{"formula": "O vacancy in amorphous In–Ga–O with a cation ratio In:Ga of 1:2", "xc": "r2SCAN", "remark": "a learned potential made the glass; probably too shallow; leaves out levels buried in the valence band; some of its traps are shallow in r2SCAN, and may ionise in a larger cell", "σ(occupied KS defect level) over sites, q = 0 [eV]": 0.38}